Calculations on the reaction Ru(tmm)(CO)3 → Ru(tmm)(CO)2* + CO* (Ru(tmm)(CO)3 = tricarbonyl(trimethylenemethane)ruthenium) at a full inhibitor layer of C6H6 (bound by C6H6 → C6H6*; 2.5 per nm²) on clean Ru(0001) (slab cell with a surface area of 1.57 nm²) with rev-vdW-DF2//r2SCAN+rVV10 (remark: not checked against measurements; includes a rearrangement of the surface; the inhibitors move aside, over an unknown barrier) yield a reaction energy (from the separated reactants to the adsorbed products) of -2.24 eV.
Calculations on Ta(NH)I* isomerization to Ta(HI)N* on ε-TaN(10-11) (N termination) with r2SCAN+rVV10//rev-vdW-DF2 (remark: this method puts whole depositions too far uphill) yield a reaction energy (each species adsorbed separately) of 2.31 eV.
Calculations on the reaction Ti(cyclo[CCHCHCHCHCH])* → Ti* + cyclo[CCHCHCHCHCH]* on Si-terminated C54-TiSi2(111) with rev-vdW-DF2 (remark: this method puts whole depositions too far uphill) yield a reaction energy (each species adsorbed separately) of 0.99 eV.
Calculations on the reaction MoO(CH3)Cl* → MoOCl* + CH3* on Mo(110) with rev-vdW-DF2 (remark: this method puts whole depositions too far uphill) yield a reaction energy (each species adsorbed separately) of -0.68 eV.
Calculations on the reaction CH3CH(CH3)NH* → CH3CH(CH3)N* + H* on Al/Ni-terminated NiAl(110) with optB88-vdW//rev-vdW-DF2 (remark: not checked against measurements) yield a reaction energy (each species adsorbed separately) of -0.22 eV.
With HSE06-D3(BJ)//r2SCAN+rVV10, we obtain for the etch step (*Ge)SiCl3 + *Ge-Cl → *Ge-*Ge + SiCl4(g), where the two that stay were already bonded before the step (SiCl4 leaving, with a neighbour's Cl; once the site has reacted with 2 HCl) on chlorine-passivated Si0.5Ge0.5(100)-2×1 surface with a single Cl bonded to every dimer atom (at the Si atom initially coordinated to three Cl at 2.03, 2.03 and 2.04 Å and one Ge at 2.43 Å, breaking the 2.43 Å bond, 1.22 nm² supercell) (remark: r2SCAN+rVV10 missed its lab check on desorption; includes the strain of a crowded layer; may include the relief of strain in an etched pit; one random arrangement of the alloy) a reaction energy (to the separated products) of 0.98 eV.
With HSE06-D3(BJ)//r2SCAN+rVV10, we obtain for the reaction O-H* + Ru(dmbd)(CO)3 → O-Ru(CO)3(dmbd·H)* (Ru(dmbd)(CO)3 = tricarbonyl(2,3-dimethylbutadiene)ruthenium) on methylated a-SiO2 (SiOCH model) with 2.8 Si-CH3 and 1.4 OH per nm² (slab cell with a surface area of 1.45 nm²) (remark: not checked against measurements; one patch of a glass that a learned potential made; the slab may have a lower form) a reaction energy (from the separated reactants to the adsorbed products) of -0.66 eV.
Calculations on the reaction O-H* + HfCp(OMe)3 → O-Hf(OMe)3* + CpH (HfCp(OMe)3 = (cyclopentadienyl)trimethoxohafnium) on hydroxylated m-ZrO2(-111) with 4.5 bridging OH/nm² (slab cell with a surface area of 1.33 nm²) with HSE06-D3(BJ)//r2SCAN+rVV10 (remark: not checked against measurements) yield a reaction energy (from the separated reactants to the adsorbed products) of -3.62 eV, a reaction energy (from the separated reactants to the separated products) of -2.82 eV and a desorption energy of the gaseous product of 0.81 eV.
Calculations on the reaction Ir(cod)(Cp)* → Ir(cod)* + (Cp)* on Ir(211) (cod: 1,5-cyclooctadiene) with RPBE//rev-vdW-DF2 (remark: this method puts whole depositions too far uphill) yield a reaction energy (each species adsorbed separately) of -3.33 eV.
Calculations on the reaction Rh(CH3C(O)CHC(CH2)O)(CO)2* → Rh(CO)2* + CH3C(O)CHC(CH2)O* on Si-terminated MnP-type RhSi(011) (axes b < a < c) with rev-vdW-DF2 (remark: this method puts whole depositions too far uphill) yield a reaction energy (each species adsorbed separately) of -1.02 eV.
Calculations on the reaction C2H3O2* + H2 → AcOH + H* at a full inhibitor layer of acetic acid (bound by AcOH + OH* → C2H3O2* + H2O; 5.7 per nm²) on (0001) surface of wurtzite CoO bearing 5.7 bridging OH groups per square nanometre, representing cobalt native oxide (slab cell with a surface area of 1.40 nm²) with optB88-vdW//r2SCAN+rVV10 (remark: r2SCAN+rVV10 missed its lab check on layers' densities and losses; this method nearly closes the oxide's gap) yield a reaction energy (from the separated reactants to the adsorbed products) of 0.53 eV, a reaction energy (from the separated reactants to the separated products) of 1.77 eV and a desorption energy of the gaseous product of 1.24 eV.
With rev-vdW-DF2, we obtain for AlFI2(a) → AlFI(a) + I(a) on IrAl(110)-Al/Ir (remark: this method puts whole depositions too far uphill) a reaction energy (each species adsorbed separately) of -0.02 eV.
With rev-vdW-DF2 on r2SCAN+rVV10 geometries, we obtain for the reaction Si-O + H2 → Si-H + H-O of one molecule with one Si-O bond in non-crystalline Si2N2O (3-bond average, typical sites) (remark: the same calculation in r2SCAN+rVV10 missed its lab check on reaction energies; a learned potential made the glass; at some sites the attacked bond doesn't fully break) a reaction energy (from the free gas and the empty glass, negative if favourable) of 2.03 eV.
With r2SCAN+rVV10//rev-vdW-DF2, we obtain for surface decomposition of CH2* to CH* + H* on the Al termination of Al3Ti(110) (remark: not checked against measurements) a reaction energy (each species adsorbed separately) of 0.24 eV.
With optB88-vdW//r2SCAN+rVV10, we obtain for the reaction Ru(EtCp)2 → Ru(EtCp)* + EtCp* (Ru(EtCp)2 = bis(ethylcyclopentadienyl)ruthenium) on native copper oxide modeled as Cu2O(100) with 5.6 bridging OH nm⁻² (slab cell with a surface area of 1.43 nm²) (remark: not checked against measurements) a reaction energy (from the separated reactants to the adsorbed products) of 1.62 eV.
With rev-vdW-DF2//r2SCAN+rVV10, we obtain for the etch step *NbBr2 + *Br → NbBr3(g) (the Nb is an adatom, and takes Br from the terrace) on Nb(110) with 3.3 Br per nm² on its terrace (1.23 nm² cell) (remark: not checked against measurements; the open-shell product is less sure) a reaction energy (to the separated products) of 5.57 eV and a desorption energy of the gaseous product of 5.41 eV.
Calculations on the etch step (*N)2(*NH)Si(SH) + HF(g) + H2O(g) → (*N)2(*NH)SiF + H2O(g) + H2S(g) (HF replacing SH, with H2O as the proton's relay) on β-Si3N4(0001) with surface group densities of 6.0 nm⁻² for NH2 and 6.0 nm⁻² for NH (1.50 nm² slab model) with RPBE//r2SCAN+rVV10 (remark: not checked against measurements) yield a reaction energy (from the separated reactants to the separated products) of -1.10 eV, a reaction energy (from the separated reactants to the adsorbed products, before desorption) of -1.05 eV and a desorption energy of both gaseous products of -0.05 eV.
Calculations on CH* dissociation to C* and H* on NiSi2(111) terminated by Si with optB88-vdW//rev-vdW-DF2 (remark: not checked against measurements) yield a reaction energy (each species adsorbed separately) of 0.96 eV.
Calculations on the reaction Ni(tmeda)Cl2* → NiCl2* + tmeda* on Ni-terminated δ-Ni2Si(100) (axes b < a < c) (tmeda: tetramethylethylenediamine) with r2SCAN+rVV10//rev-vdW-DF2 (remark: this method puts whole depositions too far uphill; may be bound too weakly, as this method favours another spin) yield a reaction energy (each species adsorbed separately) of -1.70 eV.
Calculations on the reaction Al-N + H2 → Al-H + H-N of one molecule with one Al-N bond in non-crystalline AlN (one 2.09 Å bond, chosen for its low-lying saddle point, between the attacked Al (bonded to 4 N) and the leaving N (bonded to 4 Al, at 107°, 107° and 130° to the bond)) with r2SCAN+rVV10 (remark: this method missed its lab check on reaction energies; a learned potential made the glass; other bonds change too; the search is unsure in glasses with a metal; the molecule falls apart with no barrier) yield a reaction energy (from the free gas and the empty glass, negative if favourable) of 0.01 eV.
Calculations on CH3C(CH2)(CH3)NH2(a) → CH3C(CH2)CH3(a) + NH2(a), TiN(100), N/Ti termination with RPBE//rev-vdW-DF2 (remark: not checked against measurements) yield a reaction energy (each species adsorbed separately) of 0.04 eV.
Calculations on HCN(a) → CH(a) + N(a) on NiSi(111)-Ni/Si with rev-vdW-DF2 (remark: not checked against measurements) yield a reaction energy (each species adsorbed separately) of 0.00 eV.
With RPBE//rev-vdW-DF2, we obtain for the reaction Si3H8* → SiH3SiHSiH3* + H* on Si-terminated tetragonal WSi2(112) (remark: not checked against measurements) a reaction energy (each species adsorbed separately) of -1.31 eV.
With RPBE//rev-vdW-DF2, we obtain for the detachment of the hexafluoroacetylacetonato ligand from Rh(hfac)(CO)2 to form Rh(CO)2 on Rh(211) (reactant and both products adsorbed) (hfac: hexafluoroacetylacetonate) (remark: this method puts whole depositions too far uphill) a reaction energy (each species adsorbed separately) of -0.11 eV.